DFT results

According to scalar-relativistic MP2, a neutral Mg atom interacting with a neutral As atom in vacuum (ΔE = E_pair − ΣE_atom, lowest electronic state identified) (remark: not checked against measurements) has an interatomic potential energy U(r) at r = 0.6 Å of 470.7 eV, an interatomic potential energy U(r) at r = 0.7 Å of 276.5 eV, an interatomic potential energy U(r) at r = 0.8 Å of 164.2 eV, an interatomic potential energy U(r) at r = 0.9 Å of 101.4 eV, an interatomic potential energy U(r) at r = 1 Å of 65.53 eV and an interatomic potential energy U(r) at r = 1.1 Å of 44.10 eV. According to r²SCAN on r²SCAN+rVV10 geometries, a C atom (in C7H10Ru; bonded to 3 C and Ru) of the adsorbed product of the step Si-H* + Ru(EtCp)(dmpd) → Si-Ru(EtCp)* + Hdmpd (dmpd = 2,4-dimethylpentadienyl) on Si(100)-(2×1) with two H atoms per dimer, one at each end (surface coverage 0.85 nm⁻²) (remark: the product may have lower forms) has a ground-state partial charge on C from Bader analysis of -0.07 e. At the PBEsol on r²SCAN geometries level, vacancy-assisted cobalt migration in RuTi (Pm3̄m, no. 221) (substitutional on the Ti site, paired with a Ti vacancy, chemical potentials limited by the elemental phases or spontaneous vacancy formation, competing compounds neglected) (remark: the same calculation in r2SCAN missed its lab check; an upper bound; diffusion in real samples may be far faster) shows a Q with thermal equilibrium vacancies (Ru-rich limit) of 5.08 eV and a Q with thermal equilibrium vacancies (Ti-rich limit) of 6.59 eV. At the rev-vdW-DF2//r²SCAN+rVV10 level, the reaction N-H* + Ru(PhEt)(Et-chd) → N-Ru(PhEt)(Et-chd·H)* (Ru(PhEt)(Et-chd) = (1-ethyl-1,4-cyclohexadiene)(ethylbenzene)ruthenium) on a-Si₃N₄ with 4.3 NH₂/nm² and 4.3 NH/nm² (1.16 nm² supercell) (remark: r2SCAN+rVV10 missed its lab check on barriers; a lower path may exist; its edge-sharing tetrahedra may be unusually reactive; one patch of a glass that a learned potential made; the slab has a lower form) shows an apparent barrier (transition state vs. separated reactants) of 0.82 eV. At the rev-vdW-DF2 level, an ordered monolayer of the thiol C12H10S (R-SH → RS* + ½ H2, R = biphenyl-4-yl) on W(110) (clean surface) (4.04 molecules per square nanometre, with 2 in the computational cell) (remark: this kind of calculation missed its lab check; such changes were mostly too negative) shows a work function shift ΔΦ on coating of -1.66 eV. At the harmonic transition-state theory on RPBE//rev-vdW-DF2 level, the dissociation of Ta(NH₃)Cl₄* into Ta(NH₂)Cl₄* and H* on N-terminated ε-TaN(101̄1) shows a log10 of the forward rate constant in s⁻¹ at 200 °C of 1.6, a log10 of the forward rate constant in s⁻¹ at 300 °C of 3.5 and a log10 of the forward rate constant in s⁻¹ at 400 °C of 4.9. At the rev-vdW-DF2 level, atomic O adsorbed on Ir(111) precovered with 1.9 CH2CHCH2 per nm² (1.03 nm² cell) shows a minimum adsorbate–surface O–Ir distance of 2.05 Å. According to ωB97X-D3(BJ), the reactant complex of the gas-phase reaction Si(CH3)3(N(CH3)2) + Si(OH)(OSiH3)3 → Si(OH)(CH3)3 + Si(OSiH3)3(N(CH3)2) (singlet; second reactant: a molecular model of a lone silanol; surface modeled: silica) has a Si–N distance (bond formed in the reaction) of 3.80 Å and a Mayer bond order for the silicon–nitrogen bond established in the course of the reaction of 0.00. At the harmonic transition-state theory on r²SCAN+rVV10//rev-vdW-DF2 level, the dissociation step *Mo(CH₃)Cl₃ → *MoCl₃ + *CH₃ on the (111) facet of Mo (remark: the same calculation in rev-vdW-DF2 missed its lab check on barriers; only an estimate, as no saddle converged; further bonds break past the saddle) shows a log10 of the forward rate constant in s⁻¹ at 200 °C of 12.7, a log10 of the forward rate constant in s⁻¹ at 300 °C of 12.7, a log10 of the forward rate constant in s⁻¹ at 400 °C of 12.8 and a common logarithm of the rate constant of the back reaction in s⁻¹ per site, at 300 °C and unit coverages of 7.5. At the DD-PBE0 + transition-state theory with r²SCAN prefactors level, an O vacancy in amorphous In-Ga-Zn oxide (In:Ga:Zn = 1:3:2) (168-atom sample no. 5) (remark: a learned potential made the glass; not checked against measurements) shows a log10 D (cm²/s) at 100 °C, q = +2 of -23.7, a log10 D (cm²/s) at 200 °C, q = +2 of -18.8, a log10 D (cm²/s) at 300 °C, q = +2 of -15.7 and a log10 D (cm²/s) at 400 °C, q = +2 of -13.4. According to r²SCAN+rVV10, the reaction OH* + EtSH → SEt* + H2O (surface group's replacement) on hydroxylated wurtzite ZnO(0001), with 5.6 bridging OH per nm² (1.08 nm² cell) (remark: the polar slab has an unscreened field; the product isn't quite the equation's) has a zero-point vibrational contribution to the energy of reaction, from isolated reactants to isolated products of 0.02 eV. At the ωB97M-V//ωB97X-D3(BJ) level, the gas-phase dissociation Sr(allyl)2⁻ → Sr(allyl)⁻ + allyl (remark: not checked against measurements) shows an energy change on dissociation at 0 K of 1.95 eV. According to LAK + a wind-force scattering model, the jump of one solute In atom into a neighboring Rh vacancy in Rh (Fm-3m) (2.69 Å jump with fractional vector 0, 0.5, 0.5) (remark: the same calculation in r2SCAN missed its lab check; its sign is often wrong in transition metals) has a wind effective valence times resistivity, K, with the current parallel to the atomic jump (negative sign for a wind force along the electron flow) of 43 uOhm cm. According to LAK on r²SCAN geometries, a Zn atom (bonded to 4 O; 2.52 Å from the defect) at an O vacancy holding one H (charge -1; as H on metal; the missing O was bonded to 3 In; nearest metals In at 1.9 Å, In at 2.0 Å, In at 2.2 Å, Zn at 3.0 Å and In at 3.1 Å) in non-crystalline InGaZnO₄ (remark: such values missed their lab check; a learned potential made the glass; it may ionize in a larger cell; metals trap two of the electrons, and in HSE06 such forms are almost never as stable as charge +1) has a ⁶⁷Zn NMR quadrupolar coupling parameter C_Q of -25.2 MHz. According to r²SCAN+rVV10, the reaction [C4H10N]* + HfCl4 → Cl* + [C4H10N]HfCl3 at a full inhibitor layer of butylamine (bound by BuNH2 + OH* → C4H10N* + H2O; 4.2 per nm²), less one molecule per cell, on amorphous HfO₂ with 6.7×10¹⁴ OH/cm² (1.19 nm² supercell) (remark: not checked against measurements; in the adsorbed product the ligand only bridges to the surface; one patch of a glass that a learned potential made) has an energy of the adsorbed products relative to the separated reactants of -1.46 eV. At the B2GP-PLYP-D3(BJ)//ωB97X-D3(BJ) level, the gas-phase dissociative electron attachment e⁻ + ZrF4(NHMe2) → ZrF3(NHMe2)⁻ + F (remark: not checked against measurements) shows a thermochemical threshold at 0 K of 6.40 eV. At the PBE0-D3(BJ) level, the gas-phase reaction AlMe3(C2H4) → AlMe3 + C2H4 (remark: a ligand is only loosely held) shows a d(Al-C) to the leaving ligand in the reactant of 2.636 Å, a summed Wiberg-Mayer bond order to the departing ligand of 0.24, a Bader fragment charge of the leaving ligand before dissociation of 0.01 e and a De (frozen fragment geometries) of 51 kJ/mol. At the scalar-relativistic r²SCAN level, a neutral Ge atom interacting with a neutral Sr atom in vacuum (lowest-lying state found, unrestricted orbitals) shows a S² expectation value at an internuclear distance of 1.3 Å of 0.00, a S² expectation value at an internuclear distance of 1.4 Å of 0.00, a S² expectation value at an internuclear distance of 1.5 Å of 0.00, a S² expectation value at an internuclear distance of 1.6 Å of 0.00, a S² expectation value at an internuclear distance of 1.8 Å of 0.00 and a S² expectation value at an internuclear distance of 2 Å of 0.00. At the r²SCAN+rVV10 level, a full inhibitor layer of CF3COOH (bound by CF3COOH + OH* → C2O2F3* + H2O) on amorphous SiO₂ with 4.1×10¹⁴ OH/cm² (1.45 nm² periodic slab, molecular surface concentration 3.4 nm⁻²) (remark: one patch of a glass that a learned potential made; the slab has a lower form) shows a mean d_O-Si at the adsorbate-surface interface of 1.66 Å, a mean Bader charge of the largest adsorbed fragment of a molecule of -0.85 e and a change in cell dipole moment relative to the uninhibited surface, positive with the positive end outward of -0.45 e Å. According to harmonic transition-state theory on RPBE//rev-vdW-DF2, the reaction MoH2Cp2* → MoHCp2* + H* on Si-terminated Mo3Si(110) (remark: the reactant is unbound in this method, so this means little) has a log10 of the forward rate constant in s⁻¹ at 200 °C of 11.2, a log10 of the forward rate constant in s⁻¹ at 300 °C of 11.7 and a log10 of the forward rate constant in s⁻¹ at 400 °C of 12.1. At the RPBE//rev-vdW-DF2 level, CH2 adsorbed on Si/Ti-terminated Ti5Si3(0001) (remark: the same calculation in rev-vdW-DF2 missed its lab check; its magnetic state may differ from rev-vdW-DF2's; the program warned about an electronic state) shows an E_f (vs. CH₄(g), H₂(g)) of 0.59 eV. At the ωB97X-D3(BJ) level, the reactant complex of the gas-phase abstraction Rh(Me-amd)(CO)2 + OH → Rh(CH3NC(CH3)NCH2)(CO)2 + H2O (doublet; Me-amd: N,N'-dimethylacetamidinate) shows a S_rel (298 K, 1 bar, separated reactants as zero) of -150.7 J/(mol K), an additional inter-reactant Rh–O bond distance of 2.13 Å, a Rh-O MBO (additional reactant–reactant bond) of 0.82, a total Hirshfeld charge of the reactant 1 fragment of 0.34 e and a summed atomic spin populations Σρ_spin of the reactant 1 fragment of 0.73. At the CCSD(T)//ωB97X-D3(BJ) level, the gas-phase ion-pair formation e⁻ + BI → B⁺ + I⁻ + e⁻ (remark: not checked against measurements) shows a thermochemical threshold at 0 K of 8.65 eV. At the HISS + transition-state theory with a kT/h prefactor level, an N dangling bond (backed by two Al and one Ga) near the interface of Si3N4 on the polar faces of Al0.25Ga0.75N (0.8 Å into the Al0.25Ga0.75N from interface 2, the N face, (000-1), of Al0.25Ga0.75N against Si3N4, total charge 0, reaction: N-H + H′2 → N-H′ + HH′) (remark: one path at one site in one model; an end point may not be fully relaxed; more than one step, with one saddle converged; not checked against measurements) shows a decadic logarithm of the forward rate constant in 1/s, corrected for zero-point energy, at 125 °C of 0.7 and a decadic logarithm of the forward rate constant in 1/s, corrected for zero-point energy, at 400 °C of 5.9. At the r²SCAN+rVV10 level, antipolar orthorhombic (Pbca) HfO2 with Ti on 6.25% of the cation sites (clamped to the polar phase's (111) plane at +2% biaxial strain, in its own lowest orientation, one quasi-random Hf30Ti2O64 cell) (remark: not checked against measurements) shows a min(apc, bpc, cpc) of 5.025 Å, a middle pseudocubic lattice parameter of 5.073 Å and a largest pseudocubic lattice parameter of 5.254 Å. According to r²SCAN, NbZn₂ Laves phase has a unit-cell parameter a of 5.017 Å and a c of 16.216 Å. Measurements on it find a = 5.05, c = 16.32 Å (MgNi2 type (C36)). According to B2GP-PLYP-D3(BJ)//ωB97X-D3(BJ), the gas-phase dissociative ionization e⁻ + GeCl2(py) → GeCl2⁺ + pyridine + 2 e⁻ (py: pyridine) (remark: not checked against measurements) has a thermochemical threshold at 0 K of 11.14 eV. At the LAK + Landauer transport level, hcp Ru(101̄0) on both sides of 6.9 Cl atoms per nm² (stacking from bottom to top, close-packed rows parallel) (remark: the same calculation in r2SCAN missed its lab check on sharp joins of pure metals; an idealized interface) shows a specific resistance (resistance × area) of 1.16 fΩ m², an average probability of electron reflection of 62.2 % and a Landauer conductance per unit cross-sectional area of 0.5358 ×10¹⁵ S/m². According to LC-ωPBE, a Si dangling bond (backed by two Si and one O) near the interface of HfO2 on Si(001) (0.4 Å into the Si from interface 1, the upper (001) face of Si against HfO2, total charge 0, reaction: Si• + H2O → Si-OH + H) (remark: one path at one site in one model; the released atom ends up bonded, not free; an end point may not be fully relaxed; more than one step, with one saddle converged; not checked against measurements) has an Ea,rev of 0.77 eV. According to HSE06, Ni on Cu's site in Cu2O (Pn-3m) (remark: this method missed its lab check on levels) has a zero-phonon line for electron capture in charge state +1 of 1.73 eV, a structural relaxation energy after a defect of charge +1 captures an electron of 0.08 eV, an emission peak energy for radiative electron capture in charge state +1 of 1.65 eV and a PL band width W(300 K) for electron capture by the +1 state of 0.16 eV. According to HSE06 (partly with r²SCAN force constants) + T-matrix and Boltzmann transport, Y on Si's site in 4H-SiC (P63mc) (4H polytype, quasi-cubic (k) Si site, charge -1, no free-carrier scattering, 1e20 defects/cm³, averaged over directions) (remark: the same calculation in r2SCAN missed its lab check on dopants that give free carriers; the defect's scattering is probably a little low; from a small supercell, whose images affect the defect strongly) has a lattice thermal conductivity κL at 300 K for a boundary mean free path of 20 nm of 25.9 W m-1 K-1, a lattice thermal conductivity κL at 300 K for a boundary mean free path of 100 nm of 54.5 W m-1 K-1 and a lattice thermal conductivity κL at 300 K for a boundary mean free path of 1000 nm of 85.8 W m-1 K-1. At the r²SCAN with HSE06 band edges level, Ni(Si) in zinc-blende Ge₀.₅Si₀.₅ (remark: unreliable, as a larger cell changes the relaxation energy greatly; this method missed its lab check on levels) shows a mean phonon energy of the q → q + 1 hole-capture transition with q = -1 of 28 meV.